Sc5Ru4Au (space group P4/mmm), (101) surface, 9.4 Å film | DFT (LDA) | WF 3.66 eV
Ba₂CaB₂S₆ (1 0 0) surface (space group C2/m, no. 12), 5.0-Å-thick slab | MS-PBEl | electron affinity χ 1.30 eV
Mn-Co-Al compound Mn₄CoAl₅ (space group P4/mmm, no. 123), (1 1 0) surface, 3.9-Å-thick slab | hybrid DFT (HSE06) | WF 4.29 eV
TeSe2O6 (space group P21/c) | DFT (r2SCAN) | mean interatomic distance between tellurium and its 6 nearest neighbouring atoms 2.157 angstrom
hafnium molybdenum silicide Hf₅MoSi₄ (space group P4/m, no. 83), neutral interstitial Hf, supercell size: 30 atoms, reference: pure elements | r2SCAN+SOC (remark: doubtful: it includes the strain energy of another functional's geometry) | defect formation enthalpy ΔHf 4.44 eV
CuZn₂P₂O₈ (0 0 1) surface (space group P1̄, no. 2), 6.1-Å-thick slab | DFT (r2SCAN) | net magnetization 0.08 μB per atom
nickel silver fluoride NiAgF₂ (space group R3̄m, no. 166), (112̄0) surface, 4.4-Å-thick slab | DFT (r2SCAN) | maximum spin magnetic moment on a single atom 1.742 μ_B
Pd-Zn-Bi compound Pd₆ZnBi (space group P4/mmm, no. 123), neutral vacancy on the Zn sublattice, calculated in a cell of 32 atoms | DFT-PBEsol | average DOS within approximately ±0.4 eV of the Fermi level 0.737 states/eV per atom
mercuric selenide (space group Cmc2₁, no. 36) | MACE-MPA-0 (machine-learned potential) | K0 40 GPa [measured: HgSe (F-43m): bulk modulus 53.8 GPa]
lanthanum copper rhodium germanide LaCuRhGe₂ (space group I4̄m2, no. 119), (1 0 0) surface, 8.4-Å-thick slab | HSE03 | average DOS within approximately ±0.2 eV of the Fermi level 0.450 states/eV per atom
W2Al5 (space group P4/mbm) | hybrid DFT (HSE06) | calculated Eg 0.00 eV
HfZrSn2S8 (space group I-4m2), neutral Hf-on-Sn antisite (site 1 of 2), 24-atom cell, from the pure elements | vdW-DF3-opt2 (remark: doubtful: it includes the strain energy of another functional's geometry) | defect formation enthalpy ΔHf -2.62 eV